Calculated properties

Calculations on a K₂Be₂AsP(112̄0) slab in No. 187 (thickness t = 3.8 Å) with HSE06@PBE yield a computed smallest direct gap of 2.216 eV.

Calculations on a HfCoNiSi₂(100) slab in No. 119 (thickness t = 5.5 Å) with DFT-PBEsol yield a work function of 4.7 eV.

Calculations on a neutral vacancy on the Si sublattice (site 2 of 2) in HfZrSi₂O₈ in No. 82 (60-site supercell) with DFT-r2SCAN yield a computed widest gap near the Fermi level of 3.251 eV and a computed gap between filled and empty levels of 1.219 eV.

Calculations on an atomically thin sheet of InGaSSe in No. 156 (2-layer-thick film) with DFT (LDA) yield a computed smallest direct gap of 1.051 eV.

With DFT-PBEsol, we obtain for Ni₆CuIn₃Au₂ in No. 25 a computed band gap of 0.0 eV.

With DFT (LDA), we obtain for PbSiAs₂ in No. 160 (remark: doubtful: it includes the strain energy of another functional's geometry) a formation energy of 0.1 eV per atom.

With PET-OMat-S (machine-learned potential), we obtain for Sn at the As position in B₃P₂As in No. 44 (substitution level 1/5) a substitution energy of 2.2 eV.

Calculations on Zr4Co2FeNiIn2 in Amm2 with DFT-PBEsol yield a density of states within about 0.4 eV of the Fermi level of 0.906 states/eV per atom and an energy of mixing from Zr2CoNiIn and Zr2CoFeIn in the Cmmm structure of 8.136 meV/atom.

Calculations on NbWSe₄ in No. 8 with DFT-r2SCAN yield a density of states within about 0.2 eV of the Fermi level of 0.455 states/eV per atom.

With DFT-PBE, we obtain for the (001) surface of TiSiGe in P2/c (6.0 Å film) a work function of 4.5 eV.

With DFT-PBEsol, we obtain for Al at the Sn position in Sr₂HfSnO₆ in No. 12 (substitution level 1/4) (remark: doubtful: the moment doesn't fit the electron count, so bands are partly filled on this k-mesh) a net spin moment of the cell of 0.779 μB and a largest spin moment on one atom of 0.108 μB.

Calculations on GeCN2O in Cc with DFT-r2SCAN yield a mean electron effective mass of 0.68 electron masses.

With DFT-PBEsol, we obtain for a EuGe2-type CaSi₂(112̄0) slab (thickness t = 9.7 Å) a density of states within about 0.2 eV of the Fermi level of 0.261 states/eV per atom.

With DFT-PBEsol, we obtain for a PbAl₂HfO₆(112̄0) slab in No. 164 (thickness t = 7.0 Å) an electron affinity of 3.0 eV.

With DFT-PBE, we obtain for Pt at the Pd position in LiPd₂Sn in No. 225 (substitution level 1/16) a density of states within about 0.4 eV of the Fermi level of 0.410 states/eV per atom.

Calculations on a (001) film of WGeSi (about 12 Å thick ({110} on the underlying tetragonal axes)) with DFT-PBEsol yield a work function of 4.4 eV.